DFT results

According to PBEsol ΔSCF on r²SCAN+rVV10 geometries, a surface Mg atom (bonded to 5 O, and to C of the adsorbate; level with the adsorbate-free surface's top heavy atom) beside intact adsorbed AlMe3 on clean MgO(100) slab (adsorbed at a surface density of 0.71 × 10¹⁴ per cm²) (remark: its lab check passed, but had no case like this; its calibration, in a metal, may not carry over) has a Mg 2p3/2 binding energy (referenced to the vacuum level of the adsorbate-free surface, calibrated to one measured line) of 53.65 eV.